Calculated properties

BeLi2Br4 (space group I-42m) by HSEsol => calculated energy band gap 6.27 eV
SrMgGaGe2 (space group I-4m2) by r²SCAN => calculated energy band gap 0.00 eV
cubic CdTe, +3% uniaxial strain along [110] by SCAN+rVV10 => calculated energy band gap 0.89 eV [measured: unstrained CdTe (zincblende, F-43m): band gap = 1.43 eV (298 K)]
NaScCu2Cl6 (space group R-3) by r²SCAN => calculated energy band gap 2.07 eV
MgCu2SiS3Se (space group Cm) by r²SCAN => calculated energy band gap 1.89 eV
Al5N2AsSb2 (space group R3m) by HSE06 (remark: doubtful: it relaxed to a cell whose proportions differ from the given one's by over 8%) => calculated energy band gap 0.00 eV
TaRuN2 (space group Pmm2) by HISS+SOC => calculated energy band gap 0.00 eV
ZrTi2SnS8 (space group P2/m), +1.5% biaxial strain in the (001) plane, other dimensions held by GFN1-xTB (tight binding) (remark: doubtful: it relaxed to a cell whose proportions differ from the given one's by over 8%) => calculated energy band gap 0.00 eV